Compound; Space group; System; Theory; Result; observed
CaGe(BO3)2; R-3; -; r2SCAN meta-GGA; "calculated density 3.82 g/cm3; formation energy with respect to competing phases -1 meV/atom; E_coh per atom 6.11 eV/atom"; -
CrGe; P213; -; r2SCAN meta-GGA; "calculated density 7.06 g/cm3; formation energy with respect to competing phases 69 meV/atom; E_coh per atom 3.62 eV/atom; electronic DOS g(EF) 0.36 per eV per atom"; -
orthorhombic Ca₃AsN; -; -; r2SCAN+rVV10; "calculated density 3.29 g/cm3; formation energy with respect to competing phases -139 meV/atom; E_coh per atom 4.23 eV/atom"; -
cubic Sr-Rh compound SrRh₂; Fd3̄m, no. 227; -; r2SCAN meta-GGA; "calculated density 8.56 g/cm3; formation energy with respect to competing phases -57 meV/atom; E_coh per atom 4.49 eV/atom; electronic DOS g(EF) 0.77 per eV per atom"; density = 8.605 g/cm³ (Cu2Mg type (C15))
monoclinic Al2 S2 Te1; Cc, no. 9; -; r2SCAN meta-GGA; "calculated density 3.23 g/cm3; formation energy with respect to competing phases 76 meV/atom; E_coh per atom 4.03 eV/atom"; -
monoclinic NaCr₂S₄ (sodium chromium sulfide); P2/m, no. 10; -; r2SCAN meta-GGA; "calculated density 3.06 g/cm3; formation energy with respect to competing phases 49 meV/atom; E_coh per atom 3.89 eV/atom; electronic DOS g(EF) 0.46 per eV per atom"; -
tetragonal Hf₄MoC₄ (hafnium molybdenum carbide); I4/m, no. 87; -; r2SCAN meta-GGA; "calculated density 12.00 g/cm3; formation energy with respect to competing phases 150 meV/atom; E_coh per atom 7.65 eV/atom; electronic DOS g(EF) 0.37 per eV per atom"; -
Nd2BC; C2/m; -; optB86b-vdW; "calculated density 6.09 g/cm3; formation energy with respect to competing phases 1 meV/atom; electronic DOS g(EF) 0.59 per eV per atom"; -
trigonal SrAg₂S₂ (strontium silver sulfide); P3̄m1, no. 164; -; r2SCAN meta-GGA; "calculated density 5.47 g/cm3; formation energy with respect to competing phases 2 meV/atom; E_coh per atom 3.75 eV/atom"; -
tetragonal Hg₂SnSe₄ (mercury tin selenide); I4̄, no. 82; -; r2SCAN+rVV10; "calculated density 7.05 g/cm3; formation energy with respect to competing phases 12 meV/atom; E_coh per atom 2.57 eV/atom"; density = 7.03 g/cm³ (thiogallate (defect chalcopyrite), directly measured density)
NaCl-type ThS; -; -; r2SCAN meta-GGA; "calculated density 9.36 g/cm3; formation energy with respect to competing phases -126 meV/atom; E_coh per atom 6.49 eV/atom; electronic DOS g(EF) 0.63 per eV per atom"; density = 9.51 g/cm³ (NaCl type, X-ray density, X-ray diffraction), cohesive energy = 6.55 eV per atom (heat of atomization)
cubic Sc-Ir-Zn compound Sc₃Ir₄Zn; Im3̄m, no. 229; -; r2SCAN meta-GGA; "calculated density 12.83 g/cm3; formation energy with respect to competing phases 14 meV/atom; E_coh per atom 6.14 eV/atom; electronic DOS g(EF) 0.32 per eV per atom"; -
ScPt7Si2; I4/mmm; -; r2SCAN meta-GGA; "calculated density 15.63 g/cm3; formation energy with respect to competing phases 2 meV/atom; E_coh per atom 6.25 eV/atom; electronic DOS g(EF) 0.26 per eV per atom"; -
orthorhombic Cs₂Ni₃S₄ (cesium nickel sulfide); Fmmm, no. 69; -; r2SCAN meta-GGA; "calculated density 4.28 g/cm3; formation energy with respect to competing phases -104 meV/atom; E_coh per atom 3.91 eV/atom"; -
perovskite YTiO3; Pnma; -; r2SCAN meta-GGA; "calculated density 5.33 g/cm3; formation energy with respect to competing phases 22 meV/atom; E_coh per atom 7.00 eV/atom"; -
tetragonal SrN₂ (strontium nitride); I4/mmm, no. 139; -; r2SCAN meta-GGA; "calculated density 4.15 g/cm3; formation energy with respect to competing phases -185 meV/atom; E_coh per atom 4.45 eV/atom; electronic DOS g(EF) 0.04 per eV per atom"; -
rhombohedral Ni-Ga-Al compound Ni₄Ga₃Al; R3, no. 146; non-spin-polarized; r2SCAN meta-GGA; "calculated density 8.05 g/cm3; E_coh per atom 4.30 eV/atom; electronic DOS g(EF) 0.324 per eV per atom"; -
cubic Li₂CuSb (lithium copper antimonide); F4̄3m, no. 216; -; r2SCAN+rVV10; "calculated density 5.36 g/cm3; formation energy with respect to competing phases 32 meV/atom; E_coh per atom 3.01 eV/atom"; -
GaNb4Te4Se4; R3m; -; r2SCAN+rVV10; "calculated density 6.38 g/cm3; formation energy with respect to competing phases -10 meV/atom; E_coh per atom 4.68 eV/atom"; -
chalcopyrite CdSnAs₂; -; -; r2SCAN+rVV10; "calculated density 5.65 g/cm3; formation energy with respect to competing phases -52 meV/atom; E_coh per atom 2.91 eV/atom; electronic DOS g(EF) 0.00 per eV per atom"; density = 5.72 g/cm³ (chalcopyrite)
SrPbMnS4; Fdd2; -; r2SCAN+rVV10; "calculated density 4.46 g/cm3; formation energy with respect to competing phases 171 meV/atom; E_coh per atom 4.05 eV/atom"; -
rhombohedral B1 Na1 O2; R3̄c, no. 167; -; r2SCAN meta-GGA; "calculated density 2.56 g/cm3; formation energy with respect to competing phases -30 meV/atom; E_coh per atom 5.66 eV/atom"; density = 2.464 g/cm³ (hexagonal)
hexagonal HfSi₂ (hafnium silicide); P6₄22, no. 181; -; r2SCAN meta-GGA; "calculated density 8.11 g/cm3; formation energy with respect to competing phases 112 meV/atom; E_coh per atom 5.69 eV/atom; electronic DOS g(EF) 0.33 per eV per atom"; HfSi2 (C49, Cmcm): density = 7.97 g/cm³
orthorhombic As1 Co2 La1 N1; Cmcm, no. 63; -; r2SCAN meta-GGA; "calculated density 7.85 g/cm3; formation energy with respect to competing phases 19 meV/atom; E_coh per atom 4.95 eV/atom; electronic DOS g(EF) 0.53 per eV per atom"; -
low-temperature Co₃Sn₂; -; -; r2SCAN meta-GGA; "calculated density 9.00 g/cm3; formation energy with respect to competing phases 96 meV/atom; E_coh per atom 4.04 eV/atom; electronic DOS g(EF) 0.63 per eV per atom"; -
tetragonal Mn-Fe compound Mn₂Fe; I4/mmm, no. 139; -; r2SCAN meta-GGA; "calculated density 7.06 g/cm3; formation energy with respect to competing phases 50 meV/atom; E_coh per atom 3.66 eV/atom; electronic DOS g(EF) 0.72 per eV per atom"; -
orthorhombic YMoB₄ (yttrium molybdenum boride); Pbam, no. 55; non-spin-polarized; r2SCAN meta-GGA; "calculated density 5.96 g/cm3; E_coh per atom 6.43 eV/atom"; -
orthorhombic Ta₂O₅ (tantalum oxide); Pnma, no. 62; -; r2SCAN meta-GGA; "calculated density 5.87 g/cm3; formation energy with respect to competing phases 68 meV/atom; E_coh per atom 7.32 eV/atom"; "Ta2O5 (phase not stated): cohesive energy = 7.16 eV per atom (atomization enthalpy at 298 K, from measured heats, thermochemical cycle); Ta2O5 (rhombic): density = 8.2 g/cm³"
monoclinic As2 Mn3 O8; P2₁/c, no. 14; -; r2SCAN+U; "calculated density 4.32 g/cm3; formation energy with respect to competing phases -17 meV/atom"; -
Li4Mn3O8; C2/m; -; r2SCAN+U; "calculated density 4.01 g/cm3; formation energy with respect to competing phases 56 meV/atom"; -
MgSb2O6; P42/mnm; -; r2SCAN meta-GGA; "calculated density 5.99 g/cm3; formation energy with respect to competing phases -139 meV/atom; E_coh per atom 4.60 eV/atom"; density = 5.7 g/cm³ (bystromite)
orthorhombic CaLa₂H₈ (calcium lanthanum hydride); Immm, no. 71; -; r2SCAN meta-GGA; "calculated density 4.25 g/cm3; formation energy with respect to competing phases 6 meV/atom; E_coh per atom 3.29 eV/atom"; -